Simulation summary

HSE06 gives the boron–nitrogen complex (BSi–NSi) in diamond cubic Si in Fd-3m, no. 227 (charge -1, spin 1/2, about C3v symmetry, nucleus: Si with 4 Si at 2.36 to 2.39 Å, 8.16 Å from the atom with the most spin, mean of 6 alike) (remark: sensitive to the k-mesh; rough, as it's sensitive to the k-mesh; the isotropic part lacks core polarization) a ²⁹Si principal hyperfine coupling constant (smallest in magnitude) of -4.79 MHz, a ²⁹Si A-tensor principal component of second-largest magnitude of -4.85 MHz and a largest-magnitude principal value of the ²⁹Si hyperfine tensor of -5.08 MHz.